- wurtzite GaN (space group P63mc, hexagonal), complex formed by a F interstitial defect and Ge on the Ga site (F_i–Ge_Ga), charge +1, spin 1/2, about C1 symmetry, nucleus: Ga with 4 N at 1.95 to 1.97 Å, 2.65 Å from the atom with the most spin: r²SCAN on HSE06 geometries (remark: this charge is never the stable one; the isotropic part lacks core polarization; in a test radical the isotropic part was over 25% off the all-electron value) Fermi contact term for ⁶⁹Ga -34.6 MHz, b(⁶⁹Ga) (axial hf term, A∥ = a + 2b) 0.77 MHz
- amorphous In-Ga-Zn oxide (In:Ga:Zn = 1:3:6), Zn atom (bonded to 4 O at 1.94 to 2.11 Å), defect-free, quenched sample 8: r²SCAN (remark: such values missed their lab check; a learned potential made the glass) ⁶⁷Zn C_Q -23.9 MHz, η (EFG) 0.62
- h-BN (space group P63/mmc, hexagonal), complex formed by C on the N site and a B-on-N antisite defect (C_N–B_N), at the measured lattice, charge 0, spin 1/2, about C1 symmetry, nucleus: B with 2 N at 1.43 to 1.45 Å and 1 C at 1.54 Å, 2.56 Å from the atom with the most spin: r²SCAN on HSE06 geometries nuclear quadrupole coupling constant of ¹¹B 3.97 MHz, site spin magnetisation (Voronoi-cell integration) 0.025 electrons
- dissociation of adsorbed N2O into adsorbed NO and N on C2H5-precovered Ru(0001) (4.9 C2H5 per nm²), slab cell with a surface area of 1.02 nm²: rev-vdW-DF2 (remark: not checked against measurements; the layer has a lower arrangement that the search missed; the search may have missed a lower arrangement of the layer) ΔE_rxn (species adsorbed separately) -2.18 eV
- Ti[N(CH3)2]4 adsorbed on the clean (111) surface of Pt, molecular adsorption, coverage 0.94 nm⁻²: rev-vdW-DF2 (remark: the same calculation in r2SCAN+rVV10 missed its lab check) electronic adsorption energy ΔE_ads, exothermic negative -2.89 eV
- clean (110)-oriented GaAs surface, surface As atom (bonded to 2 Ga and As; 1.0 Å above the adsorbate-free surface's top heavy atom) beside reacted N2O (split into N2 (with no bond to the surface) and O (on Ga)), θ = 0.74 nm⁻²: PBEsol ΔSCF on r²SCAN+rVV10 geometries (remark: its lab check passed, but had no case like this; other products may be lower) As 3d5/2 binding energy shift relative to the substrate peak -0.06 eV
- fluorinated MgO(111), with 13.1 bridging F per nm², recoil ejection of O from the surface, O recoil perpendicular to and away from the surface, site 2.18 Å below the outermost atom, 6 O–Mg surface bonds, cell area 0.91 nm², 0 K: r²SCAN mean length of its O-Mg bonds to the surface before the kick 2.10 Å, Bader effective charge of the struck oxygen atom before momentum transfer -1.66 e, average Bader charge on the bonded Mg neighbours prior to recoil 1.67 e
- surface-hydroxylated bixbyite-structured Y2O3(111) bearing 3.1 bridge-bonded OH per nm², surface Y atom (bonded to 5 O, and to Cl of the adsorbate; 1.2 Å below the adsorbate-free surface's top heavy atom) beside reacted MoO2Cl2 (split into ClMoO2 (on O and Y) and Cl (on Y)), θ = 0.52 nm⁻²: r²SCAN on r²SCAN+rVV10 geometries (remark: other products may be lower) Bader charge on Y in the ground state 2.18 e, Bader charge on Y in the core-hole state, including the charge of the hole 2.49 e